DFT results

At the DFT-PBE level, rock-salt lithium chloride (Fm-3m) shows an E_f of -1.85 eV/atom. In the lab, it shows a formation enthalpy of -408.8 kJ/mol (cubic, 298 K).
According to DFT-PBE, Ta3Mn3Sb2 (Pmm2) has an E_f of 0.11 eV/atom.